First-principles data

Si, substitutional Sn atom paired with an interstitial Fe atom, charge +1, spin 3/2, about C2v symmetry, nucleus: Si with 4 Si at 2.35 to 2.36 Å, 4.55 Å from the atom with the most spin, mean of 2 alike / DFT-HSE06 (remark: the isotropic part lacks core polarization) / ²⁹Si principal hyperfine coupling constant (smallest in magnitude): -2.48 MHz / median-magnitude eigenvalue of A(²⁹Si): -2.58 MHz / largest-magnitude principal value of the ²⁹Si hyperfine tensor: -3.60 MHz
α-quartz SiO2, interstitial N atom, charge 0, spin 1/2, about C1 symmetry, nucleus: Si with 4 O at 1.61 Å, 3.73 Å from the atom with the most spin / DFT-HSE06 (remark: the isotropic part lacks core polarization) / ²⁹Si principal hyperfine coupling constant (smallest in magnitude): -0.64 MHz / median-magnitude eigenvalue of A(²⁹Si): -0.79 MHz / largest-magnitude principal value of the ²⁹Si hyperfine tensor: -1.52 MHz